Simulation summary

According to r2SCAN+rVV10, ordered MgTe<sub>0.75</sub>S<sub>0.25</sub> (space group #25) has a shear modulus of elasticity of 14.7 GPa, a modulus of elasticity of 39.6 GPa, a transverse contraction ratio of 0.34, a crystal density of 3.51 g/cm^3, an inverse volume compressibility of 42.5 GPa and a Ranganathan–Ostoja-Starzewski anisotropy index of 1.1.
According to r2SCAN + spin-orbit coupling, CsAtCl6 (space group R-3m) has a spin-splitting energy ΔE (VB) of 0.00 meV, a linear spin-splitting coefficient for holes of 0.00 eV Å, a conduction-band spin splitting of 0.00 meV and a linear spin-splitting coefficient of the conduction band of 0.00 eV Å.
At the r²SCAN level, BaCa2Ge4 (space group Immm) shows a nearest-neighbour Ge–Ge distance of 2.55 Å, a nearest-neighbour bond length d(Ca–Ge) of 3.04 Å and a nearest-neighbour bond length d(Ba–Ge) of 3.44 Å.
According to r2SCAN+U+rVV10, CrLiK<sub>2</sub>Cl<sub>6</sub> (space group #164) has a zz component of the Cl electric-field-gradient tensor in its principal axis system of 10.6 ×10²¹ V/m², an EFG asymmetry (Cl) of 0.17, a magnitude of e²qQ/h at the Cl site of 21.0 MHz and a highest Cl NQR frequency of 10.5 MHz.
According to r2SCAN+rVV10, KH<sub>2</sub>ICl<sub>8</sub> (space group #2) has an electron effective mass m<sub>e</sub>* along the c direction of 0.27 m₀ and an electron effective mass at 27° from the normal to the ac plane of 36 m₀.
At the r²SCAN level, Ga<sub>2</sub>RhNi<sub>5</sub> (space group #55) shows a n(Ni 3d) per atom summed over filled states of 8.8, a Ni 3d-band center vs. E<sub>F</sub> (occupied states) of -1.88 eV, a n(Rh 4d) per atom summed over filled states of 8.4, a Rh 4d-band center vs. E<sub>F</sub> (occupied states) of -2.77 eV, a n(Ga 4s) per atom summed over filled states of 1.3 and a Ga 4s-band center vs. E<sub>F</sub> (occupied states) of -7.48 eV.
According to r²SCAN, BiRuMg (space group #129) has a formation energy of -0.10 eV/atom.
At the r²SCAN level, Ga<sub>3</sub>RuZr<sub>3</sub>Ge<sub>2</sub> (space group #189) shows a magnitude of e²qQ/h at the Ru site of 23.6 MHz, a highest Ru NQR frequency of 7.08 MHz, a zz component of the Ga electric-field-gradient tensor in its principal axis system of -9.64 ×10²¹ V/m², an EFG asymmetry (Ga) of 0.18, a magnitude of e²qQ/h at the Ga site of 39.8 MHz and a highest Ga NQR frequency of 20.0 MHz.
At the r²SCAN level, BiAuAg<sub>6</sub> (space group #187) shows an unscreened free-carrier plasma energy ħω_p of 5.32 eV, an unscreened plasma energy (minimum over polarisation directions) of 5.09 eV, a localised surface plasmon Q factor (−ε<sub>1</sub>/ε<sub>2</sub>) for 633 nm light of 1.3, a solar-weighted absorptance of an optically thick sample of 26 %, a visible light transmittance of a 10 nm film of 28 % and a bandwidth of hyperbolic dispersion of 0.00 eV.
At the r2SCAN+rVV10 level, Cu<sub>2</sub>GeTe<sub>4</sub> (space group #121) shows an avg. Im ε<sub>inter</sub> for λ from 800 to 2500 nm of 17.
According to r²SCAN, Pt<sub>2</sub>NiLa<sub>4</sub> (space group #12) has an average atomic basin volume of lanthanum from Bader analysis of 28.3 Å3, an average atomic basin volume of nickel from Bader analysis of 23.2 Å3 and an average atomic basin volume of platinum from Bader analysis of 32.3 Å3.
According to r²SCAN, Na<sub>2</sub>Te<sub>4</sub>O<sub>9</sub> (space group #2) has a hole effective mass m<sub>h</sub>* at 3° to the [1−10] axis of 1.6 m₀, a hole effective mass m<sub>h</sub>* at 11° to the [110] axis of 5.8 m₀ and a valence-band hole effective mass at an angle of 9° to the reciprocal axis c* of 24 m₀.
At the r2SCAN+rVV10 level, GaK<sub>3</sub>Cl<sub>6</sub> (space group #36) shows a n(K 3p) per atom summed over filled states of 6.0, a centroid of the occupied K 3p PDOS (E<sub>VBM</sub> = 0) of -11.77 eV, a n(Ga 4s) per atom summed over filled states of 0.8, a centroid of the occupied Ga 4s PDOS (E<sub>VBM</sub> = 0) of -9.00 eV, a n(Ga 4p) per atom summed over filled states of 1.5 and a n(Cl 3p) per atom summed over filled states of 5.6.
At the r²SCAN level, Pt<sub>7</sub>Ca<sub>10</sub>Ge<sub>3</sub> (space group #193) shows a partial DOS of Ca 3d states at E<sub>F</sub> per eV and Ca atom of 0.11, a partial DOS of Pt 5d states at E<sub>F</sub> per eV and Pt atom of 0.084, a partial DOS of Ge 4s states at E<sub>F</sub> per eV and Ge atom of 0.010 and a partial DOS of Ge 4p states at E<sub>F</sub> per eV and Ge atom of 0.28.
According to r2SCAN+rVV10, C5H15NO7P2 (space group P-1) has a bulk modulus B of 22 GPa.
According to r²SCAN, CrRbIO<sub>6</sub> (space group #5) has a bulk modulus B of 58 GPa.